DFT results

vdW-DF-C09 predicts that Y3ScB8 in P6/mmm, hexagonal (remark: doubtful: it includes the strain energy of another functional's geometry) has a ΔH_mix relative to ScB2 (P6/mmm) and YB2 (P6/mmm) of 20.45 meV/atom.